We ran r2SCAN meta-GGA on Pt7Zn3 [C2/m] and found that its resistivity times mean free path along worst axis is 17.8 ×10⁻¹⁶ Ω m².